Computed values

orthorhombic AuBrCl2 (C2221, orthorhombic)
functional: rev-vdW-DF2
volume: 27.7 Å³/atom

cubic Ta2NbRu intermetallic (Fm-3m, cubic)
functional: r2SCAN meta-GGA
volume: 16.6 Å³/atom

hexagonal bismuth tantalum sulfide Bi2Ta3S6 (P-62m, hexagonal)
functional: r2SCAN meta-GGA
volume: 22.7 Å³/atom

cubic TiMoReAl intermetallic (F-43m, cubic)
functional: DFT (PBE)
volume: 15.1 Å³/atom

rhombohedral NaAgAs2Te4 (R-3m, rhombohedral)
functional: r²SCAN+rVV10
volume: 26.7 Å³/atom

orthorhombic Na9Li16Lu6Ir5 intermetallic (Pmm2, orthorhombic)
functional: r2SCAN meta-GGA
volume: 24.1 Å³/atom

orthorhombic CdHSCl (Pmn21, orthorhombic)
functional: r2SCAN meta-GGA
volume: 19.7 Å³/atom

orthorhombic Li2SbAs (P212121, orthorhombic)
functional: r2SCAN meta-GGA
volume: 21.2 Å³/atom

orthorhombic potassium samarium hafnium oxide KSmHf2O6 (Pmc21, orthorhombic), no spin
functional: r2SCAN meta-GGA
volume: 13.3 Å³/atom

trigonal YTiSbO6 (P312, trigonal)
functional: HSE06 hybrid DFT
volume: 12.4 Å³/atom

tetragonal La3Th intermetallic (I4/mmm, tetragonal)
functional: DFT (PBEsol)
volume: 32.4 Å³/atom

tetragonal CaB2C2 (I4/mcm, tetragonal)
functional: r2SCAN meta-GGA
volume: 10.6 Å³/atom

tetragonal scandium lead hydride Sc2PbH2 (I4/mmm, tetragonal)
functional: r2SCAN meta-GGA
volume: 14.4 Å³/atom

orthorhombic rubidium nickel selenide Rb2Ni3Se4 (Fmmm, orthorhombic)
functional: r²SCAN+rVV10
volume: 24.0 Å³/atom

monoclinic lithium silver tin sulfide LiAgSnS3 (Cc, monoclinic)
functional: r²SCAN+rVV10
volume: 22.7 Å³/atom

tetragonal LiNi3Al4 intermetallic (P4/mmm, tetragonal)
functional: r2SCAN meta-GGA
volume: 12.4 Å³/atom